r2SCAN+rVV10 gives Zn_6 cluster supported on a WS₂ monolayer (lowest flat-lying form) a shortest Zn-Zn distance in the cluster of 2.54 Å, a shortest distance to a surface S atom of 2.99 Å, a net atomic charge summed over the cluster, Bader method of 0.51 e, a ms of the cluster (Hirshfeld, net) of 0.0 Bohr magnetons and an adhesion energy relative to the free cluster frozen in its supported geometry (positive = bound) of 1.79 eV.
RPBE gives adsorbed Zn cluster of size n = 4 on Co(0001) (lowest heaped or upright form) a shortest Zn-Zn distance in the cluster of 2.56 Å, a shortest distance to a surface Co atom of 2.46 Å, a net atomic charge summed over the cluster, Bader method of 0.35 e, a ms of the cluster (Hirshfeld, net) of 0.0 Bohr magnetons and an adhesion energy relative to the free cluster frozen in its supported geometry (positive = bound) of 3.49 eV.
PBEsol gives a 2-atom Zn cluster on bare RuO2(110) (lowest heaped or upright form) (remark: the slab's magnetism may be an artefact) a shortest Zn-Zn distance in the cluster of 2.42 Å, a shortest distance to a surface O atom of 1.92 Å, a net atomic charge summed over the cluster, Bader method of 1.00 e, a ms of the cluster (Hirshfeld, net) of 0.0 Bohr magnetons and an adhesion energy relative to the free cluster frozen in its supported geometry (positive = bound) of 1.64 eV.
r2SCAN+rVV10 predicts that a 5-atom Zn cluster on Ag(111) (lowest heaped or upright form) has a shortest Zn-Zn distance in the cluster of 2.49 Å, a shortest distance to a surface Ag atom of 2.64 Å, a net atomic charge summed over the cluster, Bader method of 0.62 e, a ms of the cluster (Hirshfeld, net) of 0.0 Bohr magnetons and an adhesion energy relative to the free cluster frozen in its supported geometry (positive = bound) of 5.52 eV.